Cu2CdGeSe2S2 [Fmm2]
functional: LDA (VWN)
remark: doubtful: it includes the strain energy of another functional's geometry
ΔH_mix relative to Cu2CdGeSe4 (I-42m) and Cu2CdGeS4 (I-42m): 6.830 meV/atom